Calculated properties

## KCd₄P₃ (R3̄m)
DFT-r2SCAN results
ρ: 4.92 g/cm3
cohesive energy per atom: 2.22 eV atom⁻¹

## La₂FeGaO₆ (P2₁/c)
r2SCAN+U results
magnetic moment: 0.00 μB per atom

## Hf₃NiRh₂As₃ (P3m1)
DFT-r2SCAN results
magnetic moment: 0.00 μB per atom

## ilmenite-type magnesium metastannate (R3̄)
DFT-HSE06 results
magnetic moment: 0.00 μB per atom